Calculated properties

wurtzite gallium nitride, manganese–tin defect pair (MnGa–SnGa), charge +1, spin 2, about C1 symmetry, nucleus: Ga with 4 N at 1.94 to 1.95 Å, 3.12 Å from the atom with the most spin, mean of 2 alike by PBEsol on HSE06 geometries (remark: the isotropic part lacks core polarization) → ⁶⁹Ga isotropic hyperfine coupling 17.9 MHz, ⁶⁹Ga anisotropic hyperfine parameter b (A∥ = a + 2b) 1.09 MHz
diamond cubic silicon, gold–gallium defect pair (AuSi–GaSi), charge +1, spin 1/2, about Cs symmetry, nucleus: Ga with 3 Si at 2.39 to 2.40 Å and 1 Au at 2.64 Å, part of the defect, 4.08 Å from the atom with the most spin by r2SCAN on HSE06 geometries (remark: the isotropic part lacks core polarization; in a test radical the isotropic part was over 25% off the all-electron value) → ⁶⁹Ga isotropic hyperfine coupling -24.2 MHz, ⁶⁹Ga anisotropic hyperfine parameter b (A∥ = a + 2b) 5.76 MHz
beta-gallium oxide, titanium–hydrogen defect pair (Ti_Ga–H_i), charge +1, spin 1/2, on the Ga site with 6 O at a mean 2.00 Å, about C1 symmetry, nucleus: Ga with 6 O at 1.92 to 2.13 Å, 3.19 Å from the atom with the most spin by HSE06 (remark: the isotropic part lacks core polarization) → ⁶⁹Ga isotropic hyperfine coupling 50.3 MHz, ⁶⁹Ga anisotropic hyperfine parameter b (A∥ = a + 2b) 0.85 MHz
cubic gallium arsenide, tellurium–vacancy defect pair (TeAs–VGa), charge -1, spin 1/2, about Cs symmetry, nucleus: Ga with 4 As at 2.44 to 2.49 Å, 5.95 Å from the atom with the most spin, mean of 2 alike by r2SCAN on HSE06 geometries (remark: sensitive to the k-mesh; the isotropic part lacks core polarization; in a test radical the isotropic part was over 25% off the all-electron value) → ⁶⁹Ga isotropic hyperfine coupling 29.4 MHz, ⁶⁹Ga anisotropic hyperfine parameter b (A∥ = a + 2b) 6.24 MHz